Q: What does r2SCAN+rVV10 with HSE06 band edges give for an Ag self-interstitial (Ag_i) in barium silver antimonide (BaAgSb) (#194) (growth conditions giving the lowest defect formation energy)?
A: The formation energy for E_F in the middle of the band gap is 1.76 eV.

Task: estimate the DFT-HSE06 result for a vacant Se site (Va_Se) in Mg3 Se2 Te1 (#9) (Wyckoff position 4a (0.39, 0.25, 0.63)).
Answer: (2+/0) transition level above the valence band 1.68 eV, (2+/0) transition level below the conduction band 1.57 eV, (0/-) acceptor level above the valence band 3.12 eV and (0/-) acceptor level below the conduction band 0.12 eV